We ran rev-vdW-DF2 on subsurface interstitial B under the Al-terminated γ-TiAl(110) surface (indices of the four-atom cell, 1.5 B atoms/nm², most stable site up to 2.15 Å deep) and found that its lowest of the three vibrational frequencies of B (host atoms fixed) is 590 cm⁻¹, its middle of the three vibrational frequencies of B (host atoms fixed) is 619 cm⁻¹ and its largest of the three boron vibration frequencies in the rigid-lattice approximation is 663 cm⁻¹.

We ran rev-vdW-DF2 on subsurface interstitial B under the Mo(100) surface (1.3 B atoms/nm², most stable site up to 2.15 Å deep) (remark: a host atom moved far off its site; metastable, as a structure with a displaced host atom lies lower) and found that its lowest of the three vibrational frequencies of B (host atoms fixed) is 352 cm⁻¹, its middle of the three vibrational frequencies of B (host atoms fixed) is 483 cm⁻¹ and its largest of the three boron vibration frequencies in the rigid-lattice approximation is 605 cm⁻¹.

We ran rev-vdW-DF2 on the activated complex for boron diffusion into the (110) face of CoSi2 terminated by cobalt and silicon (1.2 × 10¹⁴ B atoms/cm², between the preferred adsorption site and the preferred site up to 2.15 Å below the surface) and found that its lower frequency of the two B modes orthogonal to the reaction coordinate in a rigid host is 487 cm⁻¹ and its B local vibrational mode (LVM) frequency, higher of two normal to the migration path, host frozen is 723 cm⁻¹.